the aqueous cleavage of the Si-N bond of Si(OH)3-NHSiH3 (a cluster model of silicon nitride) by F⁻, 2 further explicit waters, etchant at 1 mol/L, associative path | ωB97M-V/C-PCM//B3LYP-D4 (remark: this method missed its lab check) | Gibbs free energy of the product complex relative to the separated reactants at 25 °C -11.1 kJ/mol
aqueous cleavage of the Si-Ge bond of SiH-Ge at a corner of a ten-atom cage cut from silicon and capped with H, as on a (111) face, with Si elsewhere (a cluster model of SiGe) by F⁻, 3 additional explicit H₂O, etchant at 1 mol L⁻¹, associative reaction path | r2SCAN-D4/SMD//B3LYP-D4 (remark: this method missed its lab check) | Gibbs free energy of the product complex relative to the separated reactants at 25 °C 20.4 kJ/mol
aqueous cleavage of the Si-Sb bond of Si(OH)3-SbH2 (a cluster model of antimony-doped silicon) by HF, 3 additional explicit H₂O, etchant at 1 mol L⁻¹, associative reaction path | ωB97M-V/C-PCM//B3LYP-D4 (remark: this method missed its lab check) | Gibbs free energy of the product complex relative to the separated reactants at 25 °C -84.8 kJ/mol
the aqueous cleavage of the Si-N bond of Si(NH2)F2-N(SiH3)2 (a cluster model of silicon nitride) by water (helped by NH3), 3 further explicit waters, etchant at 1 mol/L, associative path | r2SCAN-D4/SMD//B3LYP-D4 (remark: this method missed its lab check) | Gibbs free energy of the product complex relative to the separated reactants at 25 °C -60.6 kJ/mol
aqueous Si(OH)3-OB(OH)2 + H2O reaction with H3PO4 assistance (Si-O cleavage, borosilicate glass cluster model), 3 additional explicit H₂O, etchant at 1 mol L⁻¹, associative reaction path | r2SCAN-D4/SMD//B3LYP-D4 (remark: this method missed its lab check) | Gibbs free energy of the product complex relative to the separated reactants at 25 °C 11.6 kJ/mol
the aqueous cleavage of the B-O bond of B(OH)2-OSi(OH)3 (a cluster model of borosilicate glass) by water, 2 further explicit waters, in pure water, associative path | ωB97M-V/C-PCM//B3LYP-D4 (remark: this method missed its lab check) | Gibbs free energy of the product complex relative to the separated reactants at 25 °C 9.5 kJ/mol
aqueous Si-Si cleavage reaction between HF and the Si(OH)3-SiH2SiH3 cluster model of silicon, 3 additional explicit H₂O, etchant at 1 mol L⁻¹, associative reaction path | DLPNO-CCSD(T)/CBS//B3LYP-D4 plus ωB97M-V/SMD solvation (remark: this method missed its lab check) | Gibbs free energy of the product complex relative to the separated reactants at 25 °C -108.0 kJ/mol
Si–O bond cleavage in Si(OSiH3)3-OH (SiO2 cluster model) by HO2⁻ in aqueous solution with the anion's O–O bond left intact, 3 additional explicit H₂O, etchant at 1 mol L⁻¹, associative reaction path | r2SCAN-D4/SMD//B3LYP-D4 (remark: this method missed its lab check) | Gibbs free energy of the product complex relative to the separated reactants at 25 °C 12.1 kJ/mol
water-induced Si–O bond scission in aqueous SiF3-OSiF3 (a molecular model of SiO2), 3 additional explicit water molecules, pure water, associative mechanism | r2SCAN-D4/SMD//B3LYP-D4 (remark: this method missed its lab check) | Gibbs free energy of the product complex relative to the separated reactants at 25 °C -10.8 kJ/mol
cleavage of the Si-N bond in Si(NH2)(OH)2-NHSiH3 (Si3N4 cluster model) by aqueous F⁻ in the presence of NH4⁺, associative mechanism, 3 additional explicit waters, preformed etchant complex at 1 mol/L | PBE0-D3(BJ)/SMD//B3LYP-D4 (remark: this method missed its lab check) | Gibbs free energy of the product complex relative to the separated reactants at 25 °C -36.4 kJ/mol
In-O cleavage reaction in the wet etch of In silicate by aqueous OH⁻ (model cluster In(OH)2(H2O)-OSi(OH)3), 3 additional explicit water molecules, 1 M etchant, hydrolysis | r2SCAN-D4/SMD//B3LYP-D4 (remark: this method missed its lab check; includes the metal's uptake of water; the metal may hold too few waters; forms with a further bridge, which can be much lower, were left out) | Gibbs free energy of the product complex relative to the separated reactants at 25 °C -61.2 kJ/mol
Si-N bond breaking by HF(aq) plus H3O⁺(aq) in SiCN modeled as a SiF3-N(CH3)2 cluster, associative mechanism, 3 additional explicit waters, preformed etchant complex at 1 mol/L | r2SCAN-D4/SMD//B3LYP-D4 (remark: this method missed its lab check) | Gibbs free energy of the product complex relative to the separated reactants at 25 °C -121.1 kJ/mol
aqueous hydrolysis of the silicon–nitrogen bond by H2O in silicon nitride modeled as the SiF3-NHSi(NH2)3 cluster, 3 additional explicit water molecules, pure water, associative mechanism | PBE0-D3(BJ)/SMD//B3LYP-D4 (remark: this method missed its lab check) | Gibbs free energy of the product complex relative to the separated reactants at 25 °C -53.4 kJ/mol